DFT results

Compound  Symmetry  Method  Result
Cd2Zn2Te3Se  C2  r2SCAN+rVV10  ρ_calc 5.73 g/cm³; decomposition energy ΔE_d (compound minus competing phases) 23 meV/atom; cohesive energy per atom 2.61 eV atom⁻¹
CuHg2InSe4  I-42m  r2SCAN+rVV10  ρ_calc 7.00 g/cm³; decomposition energy ΔE_d (compound minus competing phases) 10 meV/atom; cohesive energy per atom 2.75 eV atom⁻¹; DOS at E_F 0.01 per eV per atom
MgSnAsP  I212121  r2SCAN+rVV10  ρ_calc 3.97 g/cm³; decomposition energy ΔE_d (compound minus competing phases) 3 meV/atom; cohesive energy per atom 3.37 eV atom⁻¹
SmY15O24  C2  r2SCAN  ρ_calc 5.16 g/cm³; decomposition energy ΔE_d (compound minus competing phases) 1 meV/atom
Ba8ZrTi7O24  I4mm  r2SCAN+rVV10  ρ_calc 6.09 g/cm³; decomposition energy ΔE_d (compound minus competing phases) 4 meV/atom; cohesive energy per atom 6.67 eV atom⁻¹
Bi2Ge2S5  P-3m1  vdW-DF-cx  ρ_calc 5.84 g/cm³; decomposition energy ΔE_d (compound minus competing phases) 43 meV/atom
Cd2ZnTe3  Cc  r2SCAN  ρ_calc 5.67 g/cm³; decomposition energy ΔE_d (compound minus competing phases) 5 meV/atom; cohesive energy per atom 2.30 eV atom⁻¹
HoCuSeS  P3m1  r2SCAN+rVV10  ρ_calc 6.65 g/cm³; decomposition energy ΔE_d (compound minus competing phases) 6 meV/atom